First-principles data

Q: What does PBEsol give for a (010)-oriented monoclinic CsHgBrI2 surface (P2_1/m) (16.8 Å film)?
A: The EA is 3.83 eV.

Q: What does PBEsol give for a (010)-oriented orthorhombic thallium fluoride TlF3 surface (Pnma) (3.5 Å film)?
A: The EA is 6.98 eV.

Q: What does HSE06 give for a (001)-oriented orthorhombic magnesium lead sulfide MgPb2S3 surface (Immm) (12.2 Å film)?
A: The EA is 3.07 eV.

Q: What does WC give for the (010) surface of Pb3SSe2 (P21/m) (8.5 Å film)?
A: The EA is 3.42 eV.

Task: estimate the HISS result for the (001) surface of RbAgS3 (C2/c) (3.5 Å film).
Answer: EA 2.14 eV

Task: estimate the PBEsol result for a (11-20)-oriented rhombohedral InGa2BAs4 surface (R3m) (5.9 Å film).
Answer: EA 4.50 eV

Q: What does TASK give for a (001)-oriented ullmannite-type IrBiTe surface (16.3 Å film)?
A: The EA is 4.22 eV.

Q: What does HISS give for a freestanding sheet of monoclinic manganese cobalt oxide MnCoO4 (C2/m) (1 layer) (remark: doubtful: this k-mesh is coarse for a metal)?
A: The EA is 6.73 eV.

Q: What does PBEsol give for a (010)-oriented monoclinic yttrium indium selenide YInSe3 surface (P2_1/m) (6.2 Å film)?
A: The EA is 3.61 eV.

Task: estimate the PBEsol result for the (11-20) surface of Tl2GeF6 (P-3m1) (5.8 Å film).
Answer: EA 2.77 eV

Task: estimate the HSE06+D3 result for a freestanding sheet of triclinic titanium palladium sulfide Ti2PdS6 (P-1) (2 layers).
Answer: EA 5.13 eV

Task: estimate the LDA result for a sheet of HfZr2S3Se3 (R3) (3 layers) (remark: doubtful).
Answer: EA 5.68 eV